## Zr₂CoGe₂ (C2/m, No. 12), (010) surface, d_slab = 7.9 Å
r2SCAN meta-GGA results
work function: 4.28 eV

## Ca₂Pt₂Cd, (010)-oriented film, thickness ~9 Å, Au replacing the outermost Pt atoms
HSE06 hybrid DFT results
work function: 3.76 eV

## MoNiB₂, (001)-oriented film, thickness: approx. 13 Å, indexing: ordered cell, substitution: Pt for outermost Ni
HSE06 hybrid DFT results
work function: 5.14 eV

## Sc₂O (I4₁/amd, No. 141), (001) surface, d_slab = 12.0 Å
DFT (PBEsol) results
work function: 2.95 eV

## Ag4Cu (I4/m), (110) surface, 13.4 Å film
HSE06 hybrid DFT results
work function: 4.01 eV

## AgAuCuSn (P2₁/m, No. 11), (100) surface, d_slab = 10.2 Å
DFT (PBEsol) results
work function: 4.45 eV

## Sc₂RhGa₃ (P6₃/mmc, No. 194), (101̄0) surface, d_slab = 9.1 Å
HSE12s results
work function: 3.56 eV

## bct Sn (I4/mmm), (001) surface, 16.9 Å film
DFT (PBEsol) results
work function: 4.09 eV
lab value: Sn (I41/amd): work function = 4.35 eV

## Ta₂Nb₅ (I4/mmm, No. 139), (110) surface, d_slab = 6.9 Å
DFT (PBEsol) results
work function: 4.75 eV

## Hf₂Ge (I4/mcm, No. 140), (100) surface, d_slab = 6.5 Å
r2SCAN meta-GGA results
work function: 3.00 eV

## NbPtGe (Pnma, No. 62), (010) surface, d_slab = 5.9 Å
r2SCAN meta-GGA results
work function: 4.51 eV

## ZrCoSi (Pnma, No. 62), (100) surface, d_slab = 9.6 Å
vdW-DF-cx results
work function: 4.50 eV

## HfVGa, (100)-oriented film, thickness: approx. 9 Å, indexing: ordered cell
optB86b-vdW results
work function: 4.10 eV

## Ca₄IrPt (C2/c, No. 15), (001) surface, d_slab = 10.5 Å
r2SCAN meta-GGA results
work function: 2.75 eV

## Zr₃ZnN (Cmcm, No. 63), (110) surface, d_slab = 12.7 Å
r²SCAN+rVV10 results
work function: 3.35 eV

## La₆IrSn₂ (P6̄2m, No. 189), (101̄0) surface, d_slab = 22.0 Å
DFT (PBEsol) results
work function: 2.67 eV